Simulation summary

Calculations on LaAuCd (P-62m) (r2SCAN structure) with PBEsol yield an areal ballistic conductance for transport normal to the (0001) plane of 0.530 ×10¹⁵ S/m², an areal ballistic conductance for transport normal to the (10$\bar{1}$0) plane of 0.410 ×10¹⁵ S/m², an areal ballistic conductance for transport normal to the (11$\bar{2}$0) plane of 0.408 ×10¹⁵ S/m² and an areal ballistic conductance for transport normal to the (10$\bar{1}$1) plane of 0.520 ×10¹⁵ S/m².
With PBEsol, we obtain for C40 TaSi$_{2}$ (remark: not checked against measurements) an areal ballistic conductance for transport normal to the (0001) plane of 0.355 ×10¹⁵ S/m², an areal ballistic conductance for transport normal to the (10$\bar{1}$0) plane of 0.371 ×10¹⁵ S/m², an areal ballistic conductance for transport normal to the (11$\bar{2}$0) plane of 0.383 ×10¹⁵ S/m², an areal ballistic conductance for transport normal to the (10$\bar{1}$1) plane of 0.396 ×10¹⁵ S/m² and a mean ballistic G/A, averaged over all planes of 0.388 ×10¹⁵ S/m².
With PBEsol, we obtain for Pb$_{2}$Bi$_{2}$Te$_{5}$ (P$\bar{3}$m1) (at the r2SCAN equilibrium geometry) (remark: without dispersion, so weakly bound layers or chains may lie too far apart; its Fermi surface is small, so slight doping could change this greatly; it has a gap, or nearly one, in some functional, so may be no metal) an areal ballistic conductance for transport normal to the (0001) plane of 0.0148 ×10¹⁵ S/m², an areal ballistic conductance for transport normal to the (10$\bar{1}$0) plane of 0.0300 ×10¹⁵ S/m², an areal ballistic conductance for transport normal to the (11$\bar{2}$0) plane of 0.0303 ×10¹⁵ S/m² and an areal ballistic conductance for transport normal to the (10$\bar{1}$1) plane of 0.0295 ×10¹⁵ S/m².
With PBEsol, we obtain for Hf$_{2}$CuSi$_{4}$ (Cmcm) (relaxed using the r2SCAN functional, c the shortest axis and b the longest) an areal ballistic conductance for transport normal to the (001) plane of 0.362 ×10¹⁵ S/m², an areal ballistic conductance for transport normal to the (100) plane of 0.416 ×10¹⁵ S/m², an areal ballistic conductance for transport normal to the (010) plane of 0.177 ×10¹⁵ S/m², an areal ballistic conductance for transport normal to the (110) plane of 0.415 ×10¹⁵ S/m², an areal ballistic conductance for transport normal to the (101) plane of 0.350 ×10¹⁵ S/m² and an areal ballistic conductance for transport normal to the (011) plane of 0.362 ×10¹⁵ S/m².
With RPBE, we obtain for Cu$_{2}$Al$_{3}$ (P$\bar{3}$m1) (remark: not checked against measurements) an areal ballistic conductance for transport normal to the (0001) plane of 0.609 ×10¹⁵ S/m², an areal ballistic conductance for transport normal to the (10$\bar{1}$0) plane of 0.615 ×10¹⁵ S/m², an areal ballistic conductance for transport normal to the (11$\bar{2}$0) plane of 0.612 ×10¹⁵ S/m², an areal ballistic conductance for transport normal to the (10$\bar{1}$1) plane of 0.613 ×10¹⁵ S/m² and a mean ballistic G/A, averaged over all planes of 0.597 ×10¹⁵ S/m².
With LAK, we obtain for Ni$_{3}$Sn (Pmmn) (r2SCAN-optimized geometry with lattice parameters a < c < b) an areal ballistic conductance for transport normal to the (111) plane of 0.743 ×10¹⁵ S/m².
Calculations on Nb$_{4}$CuSi (P4/mcc) (at the r2SCAN equilibrium geometry) with LAK yield an areal ballistic conductance for transport normal to the (001) plane of 0.682 ×10¹⁵ S/m², an areal ballistic conductance for transport normal to the (100) plane of 0.414 ×10¹⁵ S/m², an areal ballistic conductance for transport normal to the (110) plane of 0.431 ×10¹⁵ S/m², an areal ballistic conductance for transport normal to the (101) plane of 0.626 ×10¹⁵ S/m² and an areal ballistic conductance for transport normal to the (111) plane of 0.595 ×10¹⁵ S/m².
With PBEsol, we obtain for YNiGa (Pnma) (r2SCAN cell and atomic positions, with c > a > b) an areal ballistic conductance for transport normal to the (001) plane of 0.375 ×10¹⁵ S/m², an areal ballistic conductance for transport normal to the (100) plane of 0.478 ×10¹⁵ S/m², an areal ballistic conductance for transport normal to the (010) plane of 0.534 ×10¹⁵ S/m², an areal ballistic conductance for transport normal to the (110) plane of 0.535 ×10¹⁵ S/m², an areal ballistic conductance for transport normal to the (101) plane of 0.446 ×10¹⁵ S/m² and an areal ballistic conductance for transport normal to the (011) plane of 0.502 ×10¹⁵ S/m².
Calculations on Zr$_{2}$Cd (I4/mmm) (at the r2SCAN equilibrium geometry) with HSE06 yield an areal ballistic conductance for transport normal to the (001) plane of 0.386 ×10¹⁵ S/m², an areal ballistic conductance for transport normal to the (100) plane of 0.505 ×10¹⁵ S/m², an areal ballistic conductance for transport normal to the (110) plane of 0.560 ×10¹⁵ S/m², an areal ballistic conductance for transport normal to the (101) plane of 0.505 ×10¹⁵ S/m² and an areal ballistic conductance for transport normal to the (111) plane of 0.560 ×10¹⁵ S/m².
Calculations on Ca$_{2}$Ag$_{7}$ (Cmcm) (r2SCAN cell and atomic positions, with c > a > b) with r2SCAN + spin-orbit coupling yield an areal ballistic conductance for transport normal to the (111) plane of 0.433 ×10¹⁵ S/m².
With HSE06, we obtain for Lu$_{7}$Te (Cmcm) (r2SCAN-relaxed structure, a < b < c) (remark: a lower, magnetic state may exist) an areal ballistic conductance for transport normal to the (111) plane of 0.448 ×10¹⁵ S/m².
Calculations on LiIrAl$_{2}$ (Fm$\bar{3}$m) with LAK (remark: not checked against measurements) yield an areal ballistic conductance for transport normal to the (001) plane of 0.891 ×10¹⁵ S/m², an areal ballistic conductance for transport normal to the (110) plane of 0.883 ×10¹⁵ S/m², an areal ballistic conductance for transport normal to the (111) plane of 0.871 ×10¹⁵ S/m² and a mean ballistic G/A, averaged over all planes of 0.887 ×10¹⁵ S/m².
With HSE06, we obtain for C14 WBe$_{2}$ (P6$_{3}$/mmc) (at the r2SCAN equilibrium geometry) an areal ballistic conductance for transport normal to the (0001) plane of 0.449 ×10¹⁵ S/m², an areal ballistic conductance for transport normal to the (10$\bar{1}$0) plane of 0.331 ×10¹⁵ S/m², an areal ballistic conductance for transport normal to the (11$\bar{2}$0) plane of 0.336 ×10¹⁵ S/m² and an areal ballistic conductance for transport normal to the (10$\bar{1}$1) plane of 0.360 ×10¹⁵ S/m².
With r2SCAN, we obtain for YNiSn (Pnma) (r2SCAN cell and atomic positions, with c > a > b) an areal ballistic conductance for transport normal to the (001) plane of 0.335 ×10¹⁵ S/m², an areal ballistic conductance for transport normal to the (100) plane of 0.378 ×10¹⁵ S/m², an areal ballistic conductance for transport normal to the (010) plane of 0.539 ×10¹⁵ S/m², an areal ballistic conductance for transport normal to the (110) plane of 0.497 ×10¹⁵ S/m², an areal ballistic conductance for transport normal to the (101) plane of 0.361 ×10¹⁵ S/m² and an areal ballistic conductance for transport normal to the (011) plane of 0.506 ×10¹⁵ S/m².
Calculations on Ti2AlC MAX phase (P63/mmc) (r2SCAN structure) with LAK yield an areal ballistic conductance for transport normal to the (0001) plane of 0.187 ×10¹⁵ S/m², an areal ballistic conductance for transport normal to the (10$\bar{1}$0) plane of 0.547 ×10¹⁵ S/m², an areal ballistic conductance for transport normal to the (11$\bar{2}$0) plane of 0.526 ×10¹⁵ S/m² and an areal ballistic conductance for transport normal to the (10$\bar{1}$1) plane of 0.543 ×10¹⁵ S/m².
With HSE06, we obtain for Sc$_{9}$Ni$_{5}$Ge$_{8}$ (Immm) (r2SCAN-relaxed structure, a < b < c) an areal ballistic conductance for transport normal to the (001) plane of 0.151 ×10¹⁵ S/m², an areal ballistic conductance for transport normal to the (100) plane of 0.417 ×10¹⁵ S/m², an areal ballistic conductance for transport normal to the (010) plane of 0.229 ×10¹⁵ S/m², an areal ballistic conductance for transport normal to the (110) plane of 0.394 ×10¹⁵ S/m², an areal ballistic conductance for transport normal to the (101) plane of 0.413 ×10¹⁵ S/m² and an areal ballistic conductance for transport normal to the (011) plane of 0.224 ×10¹⁵ S/m².